When triclinic CdPd8Te6 (P1, no. 1) (pair in the far arrangement) is calculated with HSE12s (remark: doubtful: it includes the strain energy of another functional's geometry), the energy change ΔE on forming the pair from isolated defects is 0.104 eV.
We ran HSE06 hybrid DFT on Ba5CaSi12 (Cm) (close pair) (remark: doubtful: it includes the strain energy of another functional's geometry) and found that its energy change ΔE on forming the pair from isolated defects is -0.425 eV.